{"formula": "a-SiO2 terminated by OH at an areal density of 4.1 nm⁻²", "case": "band of the bend of OH bonded to Si (mixed with the rock of CH3 bonded to N; the higher in wavenumber of 2 such; 2 modes per cell) at the reacting site before the step O-H* + O-Hf(C5H5)(NMe2)2* → (O)2Hf(C5H5)(NMe2)* + HNMe2 (earlier: HfCp(NMe2)3 binds at O-H and loses NMe2 as HNMe2), 1.5 nm² cell", "xc": "r²SCAN+rVV10", "remark": "not checked against measurements; one small patch, and a learned potential made the glass", "infrared intensity (per cell, field normal to the surface) [km/mol]": 28}
{"formula": "Si(001)-2x1 with a chemisorbed Cl layer", "case": "band of the symmetric Si-Cl stretch of Cl bonded to Si (mixed with the motion of the slab's own bonds; Si-Si stretch of Si bonded to three Cl and Si; one mode per cell) at the reacting site after the step SiCl2(g) + Cl* → SiCl3* (at a surface Si atom), 2.4 nm² cell", "xc": "rev-vdW-DF2", "remark": "not checked against measurements; the product may have lower forms; less sure, as it couples to atoms that were held", "infrared intensity (per cell, field normal to the surface) [km/mol]": 2.9}